Simulation summary

- Pr2Co2I (space group P63/mmc): r2SCAN+rVV10 free-carrier plasma energy without interband screening 2.25 eV, minimum unscreened plasma energy over polarizations 1.55 eV, lowest plasmon energy 13.83 eV, solar-weighted absorptance of an optically thick sample 54 %, T_vis of a 10 nm film 31 %, width of the hyperbolic region 0.00 eV
- Sc2Pd3Ga (space group P-3m1): r2SCAN free-carrier plasma energy without interband screening 4.37 eV, minimum unscreened plasma energy over polarizations 4.21 eV, lowest plasmon energy 12.31 eV, plasmonic FOM (−Re ε/Im ε) at 633 nm 0.81, solar-weighted absorptance of an optically thick sample 39 %, T_vis of a 10 nm film 54 %
- Ti3Rh2Zn3 (space group P-62m): r2SCAN free-carrier plasma energy without interband screening 3.15 eV, minimum unscreened plasma energy over polarizations 2.82 eV, lowest plasmon energy 13.82 eV, plasmonic FOM (−Re ε/Im ε) at 633 nm 0.11, solar-weighted absorptance of an optically thick sample 40 %, T_vis of a 10 nm film 22 %
- Zr6Zn23As (space group Fm-3m): r2SCAN free-carrier plasma energy without interband screening 2.28 eV, lowest plasmon energy 14.67 eV, solar-weighted absorptance of an optically thick sample 43 %, T_vis of a 10 nm film 21 %, average interband ε₂ between 800 and 2500 nm 44
- CaRuIrAs2 (space group I-4m2): r2SCAN free-carrier plasma energy without interband screening 3.92 eV, lowest plasmon energy 19.41 eV, solar-weighted absorptance of an optically thick sample 50 %, T_vis of a 10 nm film 31 %, width of the hyperbolic region 0.00 eV, average interband ε₂ between 800 and 2500 nm 18
- Ca2Pt4Ge3Sb (space group P-4m2): r2SCAN free-carrier plasma energy without interband screening 4.61 eV, minimum unscreened plasma energy over polarizations 2.28 eV, lowest plasmon energy 14.63 eV, plasmonic FOM (−Re ε/Im ε) at 633 nm 0.69, solar-weighted absorptance of an optically thick sample 37 %, T_vis of a 10 nm film 37 %
- NbCuSn (space group Pnma): r2SCAN free-carrier plasma energy without interband screening 2.02 eV, minimum unscreened plasma energy over polarizations 1.91 eV, lowest plasmon energy 16.30 eV, solar-weighted absorptance of an optically thick sample 46 %, T_vis of a 10 nm film 23 %, width of the hyperbolic region 0.00 eV
- HoTl (space group Pm-3m): r2SCAN free-carrier plasma energy without interband screening 4.63 eV, lowest plasmon energy 11.20 eV, plasmonic FOM (−Re ε/Im ε) at 633 nm 0.21, solar-weighted absorptance of an optically thick sample 37 %, T_vis of a 10 nm film 18 %, average interband ε₂ between 800 and 2500 nm 36
- BaPa4O10 (space group I4/mmm): r2SCAN free-carrier plasma energy without interband screening 1.19 eV, minimum unscreened plasma energy over polarizations 0.35 eV, lowest plasmon energy 14.95 eV, solar-weighted absorptance of an optically thick sample 81 %, T_vis of a 10 nm film 94 %, width of the hyperbolic region 0.00 eV
- Ag4Sb (space group I4/m): r2SCAN free-carrier plasma energy without interband screening 5.39 eV, minimum unscreened plasma energy over polarizations 4.84 eV, lowest plasmon energy 8.98 eV, plasmonic FOM (−Re ε/Im ε) at 633 nm 0.42, solar-weighted absorptance of an optically thick sample 33 %, T_vis of a 10 nm film 21 %
- PdAuSi (space group F-43m): r2SCAN free-carrier plasma energy without interband screening 8.57 eV, lowest plasmon energy 16.21 eV, plasmonic FOM (−Re ε/Im ε) at 633 nm 4.9, solar-weighted absorptance of an optically thick sample 18 %, T_vis of a 10 nm film 59 %, average interband ε₂ between 800 and 2500 nm 9.3
- La4Ni2GaGe4 (space group C2/m): r2SCAN free-carrier plasma energy without interband screening 2.26 eV, minimum unscreened plasma energy over polarizations 1.86 eV, lowest plasmon energy 13.81 eV, solar-weighted absorptance of an optically thick sample 46 %, T_vis of a 10 nm film 25 %, width of the hyperbolic region 0.00 eV
- Li2IrPtCd2In2 (space group P-4m2): r2SCAN free-carrier plasma energy without interband screening 6.67 eV, minimum unscreened plasma energy over polarizations 6.56 eV, lowest plasmon energy 11.77 eV, plasmonic FOM (−Re ε/Im ε) at 633 nm 1.1, solar-weighted absorptance of an optically thick sample 29 %, T_vis of a 10 nm film 47 %
- La2CuSi3 (space group Fmmm): r2SCAN free-carrier plasma energy without interband screening 2.60 eV, minimum unscreened plasma energy over polarizations 2.47 eV, lowest plasmon energy 14.10 eV, solar-weighted absorptance of an optically thick sample 51 %, T_vis of a 10 nm film 29 %, width of the hyperbolic region 0.00 eV
- Au6Al2Ge (space group C2/m): r2SCAN free-carrier plasma energy without interband screening 6.11 eV, minimum unscreened plasma energy over polarizations 4.72 eV, plasmonic FOM (−Re ε/Im ε) at 633 nm 0.87, solar-weighted absorptance of an optically thick sample 26 %, T_vis of a 10 nm film 22 %, width of the hyperbolic region 0.00 eV
- Bi3Sb2Te2 (space group C2/m): r2SCAN+rVV10 free-carrier plasma energy without interband screening 2.83 eV, minimum unscreened plasma energy over polarizations 1.73 eV, lowest plasmon energy 16.04 eV, solar-weighted absorptance of an optically thick sample 44 %, T_vis of a 10 nm film 14 %, width of the hyperbolic region 0.01 eV